Simulation summary

Ti6In2O in Fm-3m, no. 225 was studied in PET-OMAD-S (machine-learned potential), where its G_VRH equals 46.28 GPa, its Hill-averaged Young's modulus equals 123.7 GPa, its elastic stiffness c11 equals 158.9 GPa, its elastic stiffness c12 equals 108.9 GPa, its elastic stiffness c44 equals 69.81 GPa and its Voigt-Reuss-Hill Poisson ratio ν_VRH equals 0.336.

ordered FrRb3Te0.5Se1.5 in Fmm2, no. 42 was studied in PET-MAD-S 1.6 (machine-learned potential), where its G_VRH equals 6.19 GPa, its Hill-averaged Young's modulus equals 16.19 GPa, its highest phonon frequency at q = 0 for the cell used in the calculation equals 100.2 cm^-1, its alloy formation enthalpy from the P-4m2 parent compounds FrRb3Te2 and FrRb3Se2 equals 4.490 meV per atom, its Voigt-Reuss-Hill Poisson ratio ν_VRH equals 0.308 and its polycrystalline longitudinal sound velocity equals 2.406 km s⁻¹.

Au5SiSb in P4/mmm, no. 123 was studied in MACE-MPA-0 (machine-learned potential), where its G_VRH equals 11.86 GPa, its Hill-averaged Young's modulus equals 34.24 GPa, its elastic stiffness c11 equals 119.6 GPa, its elastic stiffness c12 equals 93.18 GPa, its elastic stiffness c13 equals 93.17 GPa and its elastic stiffness c33 equals 120.0 GPa.

Ru3Ni2 in Cmmm, no. 65 was studied in PET-OMat-S (machine-learned potential), where its G_VRH equals 118.6 GPa, its Hill-averaged Young's modulus equals 307.0 GPa, its Voigt-Reuss-Hill Poisson ratio ν_VRH equals 0.294, its polycrystalline longitudinal sound velocity equals 6.076 km s⁻¹, its polycrystalline transverse sound velocity equals 3.284 km s⁻¹ and its θ_D from elastic constants equals 467.7 K.